First-principles data

With ωB97X-D3(BJ), we obtain for the transition state of the gas-phase oxidative addition Rh(C2H4)(acac) + N2H4 → Rh(C2H4)(acac)(NH2)2 (singlet path; acac: acetylacetonate) (remark: spin-contaminated) a nitrogen–nitrogen separation in the breaking bond of 1.90 Å, a Mayer bond order for the nitrogen–nitrogen bond being cleaved of 0.59, a rhodium–nitrogen distance in the shorter forming bond of 1.98 Å, a Mayer bond order of the shorter incipient Rh-N bond of 0.69, a length of the longer forming Rh–N bond of 2.24 Å and a MBO(Rh-N), longer forming bond of 0.50.